Computed values

AlSi5B23 (P1)
functional: r2SCAN+rVV10
calculated band gap: 1.30 eV

Zn2InO4 (Fd-3m)
functional: r²SCAN
calculated band gap: 0.00 eV

Li₅CaF₇ (No. 63)
functional: HSE06
calculated band gap: 10.09 eV

MoIr (P4/mmm), no spin
functional: r²SCAN
calculated band gap: 0.00 eV
measured: MoIr (Pmma): band gap 0 eV (a metal, no gap)

Ag₂FeO₄ (No. 70)
functional: HSE06
calculated band gap: 0.41 eV

CaMnO(SeO₃) (No. 2)
functional: r2SCAN+U
calculated band gap: 2.04 eV

Sc₂S₃ (No. 11)
functional: r2SCAN+rVV10
calculated band gap: 1.46 eV
measured: Sc2S3 (Fddd): band gap 2.8 eV

Sc2Zr3O4N2I4 (P-3m1)
functional: r2SCAN+rVV10
calculated band gap: 1.43 eV

Cs2Au2Hg (I4/mmm), start: r²SCAN
functional: GW (G₀W₀@r2SCAN)
calculated band gap: 1.75 eV

cubic CsSnBr3 (Pm-3m)
functional: r²SCAN
calculated band gap: 0.64 eV

NaFe₃Zr₂O₉ (No. 165)
functional: HSE06
calculated band gap: 3.05 eV

K₂Ag₄CdF₁₆ (No. 89)
functional: HSE06
calculated band gap: 3.74 eV

TiTaN₃ (No. 161)
functional: r²SCAN
calculated band gap: 1.46 eV

CsBeVS₃ (No. 11)
functional: HSE06
calculated band gap: 2.05 eV

Na7AgPd4Te7Se (Cm)
functional: HSE06
calculated band gap: 0.79 eV

RbBaLuTeO₆ (No. 216)
functional: r²SCAN
calculated band gap: 3.48 eV